DFT results

Rb4MoS4 (#215), neutral V_{S} center, 36-atom supercell, elemental reference states
functional: PET-OMat-S+D3(BJ) (machine-learned potential)
defect formation enthalpy ΔHf: 3.49 eV